Calculated properties

C2H12Tl2N2 in P21/c / r²SCAN+D4+SOC / E_form: 0.10 eV per atom
Ga4NP2As in P3m1 / DFT-HSE06 (remark: doubtful: it includes the strain energy of another functional's geometry) / E_form: -0.28 eV per atom
AuBiSn in I4mm / rVV10 / E_form: -0.01 eV per atom
MoTa2W5 in Pm / MS-PBEl (remark: doubtful: it includes the strain energy of another functional's geometry) / E_form: -0.08 eV per atom
B2MoV in Cm / DFT-PBEsol / E_form: -0.73 eV per atom
AgSb2F12 in P-1 / vdW-DF2 / E_form: -2.12 eV per atom
Ag2BGaSe4 in Ama2 / SevenNet-0 (machine-learned potential) / E_form: -0.22 eV per atom
As3B2BiIn2 in Fmm2 / BEEF-vdW (remark: doubtful: it includes the strain energy of another functional's geometry) / E_form: 0.33 eV per atom
InCdGaF6 in P312 / DFT-HSE06 (remark: doubtful: it includes the strain energy of another functional's geometry) / E_form: -2.39 eV per atom
Cd3MgO4 in Cmmm, atomic ordering with Immm symmetry / DFT-r2SCAN / E_form: -1.62 eV per atom
Au8Ba2Bi3P in Pm / vdW-DF3-opt2 (remark: doubtful: it includes the strain energy of another functional's geometry) / E_form: -0.26 eV per atom
La2P3Pd4 in I-4m2 / optB86b-vdW (remark: doubtful: it includes the strain energy of another functional's geometry) / E_form: -1.11 eV per atom
CrZr8 in I4/mmm / BEEF-vdW (remark: doubtful: it includes the strain energy of another functional's geometry) / E_form: 0.13 eV per atom
AuIn4LiSr2 in Amm2 / MACE-MPA-0 (machine-learned potential) / E_form: -0.45 eV per atom
Al5Co2NiPd2 in P-1 / r²SCAN+rVV10 (remark: doubtful: it includes the strain energy of another functional's geometry) / E_form: -0.64 eV per atom
CrMn8W3 in P3m1 / DFT-PBEsol / E_form: -0.10 eV per atom
CoCuNb in P63/mmc / DFT-HSE06 / E_form: 0.24 eV per atom
In3Rh2Ru in I4/mmm, I4/mmm chemical order, 56% hetero-pairs / DFT-PBEsol / E_form: -0.31 eV per atom
Ga2Pt2ScSr in P-3m1 / r²SCAN+rVV10 / E_form: -1.04 eV per atom
Cu2GeS4Sr in I-42m / DFT-PBEsol / E_form: -0.80 eV per atom
Ca6Pt2Au in P-31m / DFT-r2SCAN / E_form: -0.68 eV per atom
ScNi6Bi in P4/mmm / BEEF-vdW / E_form: -0.15 eV per atom
MnRh2Ti in Pmmm / PET-OMat-S (machine-learned potential) / E_form: -0.56 eV per atom
Ag2Al2CaMg in P-3m1 / TM (remark: doubtful: it includes the strain energy of another functional's geometry) / E_form: -0.14 eV per atom